Computed values

1. MoAg (Pmma, no. 51): GGA-PBEsol density of states within about 0.2 eV of the Fermi level 0.819 states/eV per atom, mean Fermi velocity 3.871 10⁵ m/s
2. HfTiCN (P3m1, no. 156), on the lattice of HfMoCN: r2SCAN meta-GGA density of states within about 0.2 eV of the Fermi level 0.563 states/eV per atom, mean Fermi velocity 3.230 10⁵ m/s, Drude plasma energy (mean over directions) 4.108 eV, Drude plasma energy (in the basal plane) 3.790 eV, Drude plasma energy (along c) 4.681 eV, resistivity times mean free path, ρλ (mean over directions) 11.16 10⁻¹⁶ Ω m²
3. TiH₂ (I4/mmm, no. 139), on the lattice of HfH2: GGA-PBEsol density of states within about 0.2 eV of the Fermi level 0.337 states/eV per atom, mean Fermi velocity 2.677 10⁵ m/s, shear modulus (Hill average) 38.07 GPa, Young's modulus (Hill average) 95.08 GPa, elastic constant C11 140.2 GPa, elastic constant C12 30.52 GPa
4. TaN (P6₃/mmc, no. 194): GGA-PBE density of states within about 0.2 eV of the Fermi level 0.263 states/eV per atom, energy relative to the WC type structure 213.3 meV/atom, Drude plasma energy (mean over directions) 4.856 eV, Drude plasma energy (in the basal plane) 5.011 eV, Drude plasma energy (along c) 4.529 eV, resistivity times mean free path, ρλ (mean over directions) 15.46 10⁻¹⁶ Ω m²
5. NiAs-type TiAs (P6₃/mmc, no. 194): GGA-PBE density of states within about 0.2 eV of the Fermi level 0.819 states/eV per atom
6. TaSiAs (P4/nmm, no. 129): r2SCAN meta-GGA density of states within about 0.2 eV of the Fermi level 0.240 states/eV per atom
7. A15 Ta₃Sn: r2SCAN meta-GGA density of states within about 0.2 eV of the Fermi level 1.014 states/eV per atom
8. rock-salt TiN (Fm-3m), -1% uniaxial strain along [111]: r2SCAN meta-GGA density of states within about 0.2 eV of the Fermi level 0.407 states/eV per atom, mean Fermi velocity 7.276 10⁵ m/s, Drude plasma energy (mean over directions) 7.905 eV, Drude plasma energy (in the basal plane) 7.872 eV, Drude plasma energy (along c) 7.971 eV, resistivity times mean free path, ρλ (mean over directions) 5.973 10⁻¹⁶ Ω m²; vs experiment: unstrained TiN (Fm-3m): plasma energy = 7 eV
9. Ir2CS (P63/mmc): LDA (VWN) density of states within about 0.2 eV of the Fermi level 0.528 states/eV per atom
10. InGaPSb (P4mm, no. 99), on the lattice of InGaAsSb: GGA-PBEsol density of states within about 0.2 eV of the Fermi level 0.384 states/eV per atom, mean Fermi velocity 7.784 10⁵ m/s
11. ZrTi₂C₃ (P-3m1, no. 164): GGA-PBEsol density of states within about 0.2 eV of the Fermi level 0.152 states/eV per atom, Drude plasma energy (mean over directions) 3.482 eV, Drude plasma energy (in the basal plane) 3.386 eV, Drude plasma energy (along c) 3.667 eV, resistivity times mean free path, ρλ (mean over directions) 25.21 10⁻¹⁶ Ω m², resistivity times mean free path, ρλ (in the basal plane) 27.07 10⁻¹⁶ Ω m²
12. blue gold (AuIn₂), -1% uniaxial strain along [110]: GGA-PBE density of states within about 0.2 eV of the Fermi level 0.347 states/eV per atom, mean Fermi velocity 11.37 10⁵ m/s, energy relative to the unstrained cell 0.334 meV/atom, uniaxial stress, positive in tension -0.479 GPa
13. rock-salt LaS (Fm-3m, no. 225), at 1.5 GPa: PBE+D3 density of states within about 0.2 eV of the Fermi level 0.545 states/eV per atom, mean Fermi velocity 7.228 10⁵ m/s, Drude plasma energy (mean over directions) 5.894 eV, resistivity times mean free path, ρλ (mean over directions) 10.93 10⁻¹⁶ Ω m²
14. rock-salt HfN (Fm-3m), at 3 GPa: r2SCAN meta-GGA density of states within about 0.2 eV of the Fermi level 0.291 states/eV per atom, mean Fermi velocity 11.38 10⁵ m/s
15. GeP₃ (R-3m, no. 166), on the lattice of SnP3: GGA-PBEsol density of states within about 0.2 eV of the Fermi level 0.249 states/eV per atom
16. Nb₂WCN₂ (P3m1, no. 156): PW91 density of states within about 0.2 eV of the Fermi level 0.193 states/eV per atom
17. NiAs-type IrSn, +1.6% biaxial strain in the (0001) plane: DFT-LDA density of states within about 0.2 eV of the Fermi level 0.463 states/eV per atom, mean Fermi velocity 6.820 10⁵ m/s
18. Mo2NP (P-6m2): GGA-PBE density of states within about 0.2 eV of the Fermi level 0.646 states/eV per atom, mean Fermi velocity 3.908 10⁵ m/s
19. ZrNbCN (P3m1, no. 156), on the lattice of VNbCN: r2SCAN meta-GGA density of states within about 0.2 eV of the Fermi level 0.183 states/eV per atom, mean Fermi velocity 5.596 10⁵ m/s, Drude plasma energy (mean over directions) 4.216 eV, Drude plasma energy (in the basal plane) 3.768 eV, Drude plasma energy (along c) 4.995 eV, resistivity times mean free path, ρλ (mean over directions) 17.84 10⁻¹⁶ Ω m²
20. AlB2-type NbB2 (P6/mmm): GGA-PBE density of states within about 0.2 eV of the Fermi level 0.334 states/eV per atom, mean Fermi velocity 8.265 10⁵ m/s, Drude plasma energy (mean over directions) 8.492 eV, Drude plasma energy (in the basal plane) 8.356 eV, Drude plasma energy (along c) 8.757 eV, resistivity times mean free path, ρλ (mean over directions) 6.046 10⁻¹⁶ Ω m²
21. HfZrTiN₃ (I4mm, no. 107): r2SCAN meta-GGA density of states within about 0.2 eV of the Fermi level 0.338 states/eV per atom
22. TiAu₂In (Fm-3m, no. 225): DFT-LDA density of states within about 0.2 eV of the Fermi level 0.593 states/eV per atom, mean Fermi velocity 3.964 10⁵ m/s
23. Ge, at 0.5 GPa: DFT-LDA (remark: doubtful) density of states within about 0.2 eV of the Fermi level 0.021 states/eV per atom
24. SbBN₂ (P-4m2, no. 115), on the lattice of AlBN2: WC density of states within about 0.2 eV of the Fermi level 0.379 states/eV per atom, mean Fermi velocity 3.993 10⁵ m/s
25. LuRu₂Si₂ (I4/mmm, no. 139): GGA-PBEsol density of states within about 0.2 eV of the Fermi level 0.506 states/eV per atom, Drude plasma energy (mean over directions) 4.729 eV, Drude plasma energy (in the basal plane) 4.314 eV, Drude plasma energy (along c) 5.464 eV, resistivity times mean free path, ρλ (mean over directions) 12.58 10⁻¹⁶ Ω m², resistivity times mean free path, ρλ (in the basal plane) 15.01 10⁻¹⁶ Ω m²
26. TiGa₃ (P4/mmm, no. 123), on the lattice of TiAl3: GGA-PBE density of states within about 0.2 eV of the Fermi level 0.657 states/eV per atom, mean Fermi velocity 4.548 10⁵ m/s
27. α-Sn (Fd-3m), -0.8% uniaxial strain along [110]: SCAN density of states within about 0.2 eV of the Fermi level 0.079 states/eV per atom
28. rhombohedral Sb (R-3m), +2% biaxial strain in the (0001) plane, other dimensions held: GGA-PBE (remark: doubtful) density of states within about 0.2 eV of the Fermi level 0.053 states/eV per atom
29. ZrWN (P3m1, no. 156), on the lattice of ZrWC: GGA-PBEsol density of states within about 0.2 eV of the Fermi level 0.385 states/eV per atom, mean Fermi velocity 5.832 10⁵ m/s, shear modulus (Hill average) 106.7 GPa, Young's modulus (Hill average) 273.7 GPa, elastic constant C11 380.8 GPa, elastic constant C12 82.83 GPa
30. AlCu (R-3m, no. 166): r2SCAN meta-GGA density of states within about 0.2 eV of the Fermi level 0.295 states/eV per atom, mean Fermi velocity 9.537 10⁵ m/s, Drude plasma energy (mean over directions) 8.174 eV, Drude plasma energy (in the basal plane) 8.550 eV, Drude plasma energy (along c) 7.364 eV, resistivity times mean free path, ρλ (mean over directions) 7.971 10⁻¹⁶ Ω m²
31. Ti₂Li (I4/mmm, no. 139): GGA-PBEsol density of states within about 0.2 eV of the Fermi level 0.780 states/eV per atom, mean Fermi velocity 2.992 10⁵ m/s, Drude plasma energy (mean over directions) 3.599 eV, Drude plasma energy (in the basal plane) 3.526 eV, Drude plasma energy (along c) 3.739 eV, resistivity times mean free path, ρλ (mean over directions) 14.33 10⁻¹⁶ Ω m²
32. RuIrSi₂ (P4/mmm, no. 123), on the lattice of RuCoSi2: AM05 density of states within about 0.2 eV of the Fermi level 0.589 states/eV per atom, mean Fermi velocity 3.813 10⁵ m/s